According to r2SCAN, the (001) surface of ZnSe2O5 (Pbcn) (ending in Se over O, from the bulk band edges) has an ionization potential (IP) of 6.1 eV.